Calculated properties

With DFT-PBEsol, we obtain for Sb substituting for Nb in TaNbCN (space group R3m) (1 in 7) a density of states within about 0.4 eV of the Fermi level of 0.307 states/eV per atom.
Calculations on a neutral Li interstitial defect in Mg4CdSeTe4 (space group R-3m, #166) (30 atoms/cell) with DFT-PBEsol yield a density of states within about 0.4 eV of the Fermi level of 0.068 states/eV per atom.
With DFT-r2SCAN, we obtain for a neutral O interstitial defect in marcasite iron ditelluride (24 atoms/cell) a density of states within about 0.4 eV of the Fermi level of 0.143 states/eV per atom.
Calculations on Ga substituting for Li (site 2 of 2) in Li2Ag3Au3 (space group P-6m2) (16.7% Ga) with PBE+D4 (remark: doubtful: the k-mesh, or the interpolation on it, may be too coarse) yield a density of states within about 0.4 eV of the Fermi level of 0.304 states/eV per atom.
Calculations on a two-dimensional structure of Nb4Se5S3 with LDA (VWN) yield a density of states within about 0.4 eV of the Fermi level of 0.658 states/eV per atom.
With DFT-PBE, we obtain for a Mo dopant on a Ta site in W4TaY (space group F-43m, #216) (1 of 4 replaced) a density of states within about 0.4 eV of the Fermi level of 0.463 states/eV per atom.
With optB88-vdW, we obtain for neutral Re on the Mo site (site 1 of 2) in ReMo3S8 (space group Imm2, #44) (24 atoms/cell) (remark: doubtful) a density of states within about 0.4 eV of the Fermi level of 0.370 states/eV per atom.
Calculations on C3GeSi6 (space group Cm, #8) with r2SCAN+SOC (remark: doubtful) yield a density of states within about 0.4 eV of the Fermi level of 0.162 states/eV per atom.